First-principles data

With DFT (PBEsol), we obtain for LuInV2O8 (I-4m2) (remark: doubtful: the cell and its end members may not have kept one structure) an energy relative to the composition-weighted average of LuVO4 and InVO4 in their I41/amd forms of 5.663 meV per atom.